{"compound": "rhombohedral SnTiCd2O6", "space_group": "R3", "method": "LDA", "remark": "doubtful: it includes the strain energy of another functional's geometry", "energy of mixing from CdTiO3 and CdSnO3 in the R-3 structure [meV/atom]": 24.83}